formula & symmetry & case & method & remark & result \\
\hline
NdIrSb (neodymium iridium antimonide) & I4$_1$md, No. 109 & P = 3 GPa & HSE & - & calculated energy band gap 0.00 eV \\
ordered Mg$_{0.5}$Cd$_{0.5}$S & P3m1, No. 156 & under biaxial strain of +2% in the (10$\bar{1}$0) plane & GLLB-SC & - & reciprocal of the direction-averaged inverse hole effective mass 0.659 m₀ \\
intermetallic MnAlSn & P4/nmm, No. 129 & parallel spin alignment & GGA-PBEsol & - & largest on-site spin moment 2.009 μB; D(E) averaged from about 0.4 eV below to about 0.4 eV above E$_F$ 0.626 states/eV per atom; spin polarisation near the Fermi level -27.70 % \\
ZnAgSb (zinc silver antimonide) & P6$_3$mc, No. 186 & - & GGA-PBEsol & doubtful & D(E) averaged from about 0.2 eV below to about 0.2 eV above E$_F$ 0.376 states/eV per atom \\
Ca$_4$H$_6$BrCl & C2/m, No. 12 & -3% strain applied along the [010] axis & MS0 & - & reciprocal of the direction-averaged inverse hole effective mass 0.315 m₀ \\
NbMo$_2$CrN$_4$ (niobium molybdenum chromium nitride) & P3m1, No. 156 & ordered P3m1 structure with 4% unlike-atom pairs & LAK & - & D(E) averaged from about 0.4 eV below to about 0.4 eV above E$_F$ 0.538 states/eV per atom \\
intermetallic HfCuGa$_2$ & Cmcm, No. 63 & - & optB88-vdW & - & calculated energy band gap 0.00 eV \\
CaCrMoO6 & Cm & - & r²SCAN & - & net magnetic moment μ 0.22 μB/atom \\